First-principles data

Task: estimate the HSE06 result for the Zn_Y defect in C-type O₃Y₂ (charge +2, spin 3/2, on the Y site with 6 O at a mean 2.28 Å, about C3 symmetry, nucleus: Y with 6 O at 2.22 to 2.33 Å, 2.3 Å from the atom with the most spin, mean of 3 alike) (remark: a lower, rearranged state exists; the ground state is unsure; the isotropic part lacks core polarization).
Answer: ⁸⁹Y isotropic hyperfine coupling constant 2.16 MHz and A_dip(⁸⁹Y) (A∥ = A_iso + 2A_dip) -0.21 MHz

Task: estimate the HSE06 result for the O_N–Y_Al complex in aluminum nitride (AlN) (charge 0, spin 1/2, about C1 symmetry, nucleus: Y with 4 N at 2.14 to 2.92 Å and 1 O at 2.22 Å, part of the defect, 2.99 Å from the atom with the most spin) (remark: this charge is never the stable one; the isotropic part lacks core polarization).
Answer: ⁸⁹Y isotropic hyperfine coupling constant -75.2 MHz and A_dip(⁸⁹Y) (A∥ = A_iso + 2A_dip) -11.7 MHz

Task: estimate the PBEsol on HSE06 geometries result for C on O's site next to Y on Zr's site in HfZrO4 (Pc) (polar orthorhombic phase, Hf and Zr in alternate (001) planes, charge 0, spin 1/2, on the O site with 2 Hf and 1 Zr at a mean 2.11 Å, about C1 symmetry, nucleus: Y with 7 O at 2.16 to 2.99 Å and 1 C at 2.52 Å, part of the defect, 2.52 Å from the atom with the most spin) (remark: this charge is never the stable one; the isotropic part lacks core polarization).
Answer: ⁸⁹Y isotropic hyperfine coupling constant -35.6 MHz and A_dip(⁸⁹Y) (A∥ = A_iso + 2A_dip) -4.28 MHz

Q: What does DD-PBE0 on HSE06 geometries give for the C_O–Y_Hf complex in monoclinic HfO₂ (P2₁/c) (charge +2, spin 1/2, on the O site with 3 Hf at a mean 2.08 Å, about C1 symmetry, nucleus: Y with 6 O at 2.14 to 2.29 Å and 1 C at 2.66 Å, part of the defect, 2.66 Å from the atom with the most spin) (remark: the isotropic part lacks core polarization)?
A: The ⁸⁹Y isotropic hyperfine coupling constant is 1.78 MHz and the A_dip(⁸⁹Y) (A∥ = A_iso + 2A_dip) is -0.22 MHz.